First-principles data

DFT (r2SCAN) run on Ti₃AgN [Pm3̄m] finished: reflectance at a wavelength of 450 nm = 46 %, reflectance at a wavelength of 550 nm = 55 %, reflectance at a wavelength of 633 nm = 53 %, reflectance at a wavelength of 650 nm = 52 %